Task: estimate the RPBE ΔSCF on r²SCAN+rVV10 geometries result for a surface Ru atom (bonded to 9 Ru, and to N of the adsorbate; 1.1 Å below the adsorbate-free surface's top heavy atom; one of 2 alike) beside reacted Sn(NMe2)4 (split into C6H18N3Sn (on Ru) and C2H6N (on Ru)) on Ru(0001), with a quarter layer of O in hcp hollows (2×2) (coverage 0.99 per nm²) (remark: its lab check passed, but had no case like this; other products may be lower).
Answer: Ru 3d5/2 core-level binding energy relative to EF (calibrated against one experimental peak) 279.72 eV and binding energy offset of the ruthenium 3d5/2 photoemission peak from the substrate's own peak -0.27 eV